formula; space group; method; band gap by r2SCANh [eV]; excess of the least direct gap over the band gap by r2SCANh [eV]
LiNiSbO₄; #91; r2SCANh; 3.37; 0.00
VO; #59; r2SCANh; 2.88; 0.41
Gd₃Cu₃Sb₄; #220; r2SCANh; 0.57; 0.05
CuZnW₂O₈; #1; r2SCANh; 2.70; 0.10
alpha-CoV₂O₆; -; r2SCANh; 2.59; 0.00
BaNi₂(AsO₄)₂; #148; r2SCANh; 4.43; 0.00
HfVI₆; #162; r2SCANh; 2.48; 0.05
spinel Lu₂MnSe₄; -; r2SCANh; 2.26; 0.00
Ba₂VSi₂O₈; #100; r2SCANh; 3.30; 0.00
MgMnTi2O6; R3; r2SCANh; 3.02; 0.03
LiMnAlF₆; #163; r2SCANh; 6.16; 0.00
CrF₄; #15; r2SCANh; 2.53; 0.02